r²SCAN gives PtGe2O6 (P21/c) a bulk elastic modulus of 244 GPa. PBEsol, at the ground state's structure predicts that Rb2GdScO4 (P-31m, No. 162) (site: Gd1) has an estimated depth of the Ce³⁺ 5d level below the conduction band edge of 0.43 eV. r²SCAN gives the (221) surface of Nb5WOs2 (P-4m2) a specific surface energy of 3.08 J m-2. r²SCAN+rVV10, against HSE06's band edges gives an interstitial H atom (H_i) in LiGeB6 (Cmce, No. 64) a donor depth below Ec of 0.65 eV, an acceptor charge transition level referenced to the VBM of 1.94 eV, a distance of the deepest charge transition level from the closer band edge of 0.65 eV and a formation energy of H_i⁺ at the VBM of 0.52 eV. r²SCAN+rVV10 predicts that KYNb3Cl13 (P3, No. 143) has a rigidity modulus of 9 GPa and an elastic modulus of 23 GPa. r²SCAN gives BaO (P-6m2) a bulk elastic modulus of 74 GPa. When BaO (rock salt, Fm-3m) is measured, the bulk modulus is 72 GPa (280 K, adiabatic, Hill average of single-crystal constants, ultrasonic pulse). r²SCAN gives a Ba2CuInO3Te(203) slab (P4/nmm, No. 129) a specific surface energy of 0.63 J m-2. r²SCAN+rVV10 predicts that Al2Ge5O13 (C2/c, No. 15) (gap: G0W0, wavelength: 589, thickness: 500) has a calculated Kane energy parameter of the lowest vertical band-to-band transition of 1.81 eV. r²SCAN gives Ni3CuGa3Al (R3) a rigidity modulus of 69 GPa and an elastic modulus of 182 GPa. r²SCAN+rVV10 gives SrZn4Te5 (P213) a density of 5.61 g cm⁻³, an energy relative to competing phases of 72 meV/atom and an E_coh of 2.88 eV atom⁻¹. r²SCAN predicts that Y3Ni2CuSi5Se (Pmmn, No. 59) has a surface energy weighted by Wulff facet area fractions of 0.35 J m-2, an area fraction of the dominant facet family in the Wulff shape of 82 %, a degree of flatness of the equilibrium particle shape of 8.41, an elongation ratio of the Wulff shape of 1.04 and a Wulff shape sphericity Ψ of 0.48. r²SCAN gives a Nb6Tc7Al(01-12) slab (R-3, No. 148) an E_vac − EF of 3.98 eV. r²SCAN+U with 0 eV on Mo predicts that the (11-20) surface of MoO3 (R3) (on: anion, u: Mo 0) has an E_ads(H) on an anion of -0.86 eV. GGA-PBEsol predicts that ScPdB3 (P-6m2, No. 187) has a total magnetic moment per atom of 0.00 μ_B/atom. r²SCAN predicts that RaSmCdPSe2 (Pnma, No. 62) has an optical dielectric constant calculated with r2SCAN of 7.76. r²SCAN gives Ce3Si3N (Cmcm, No. 63) a total magnetic moment per atom of 0.47 μ_B/atom.